First-principles data

Formula & Symmetry & Method & First-neighbor distance r(Zn–Ga) [Å] & First-neighbor distance r(Ag–Ga) [Å] \\
\hline
Ag5Zn2Ga12 & C2/m, #12 & r2SCAN meta-GGA & 2.61 & 2.64 \\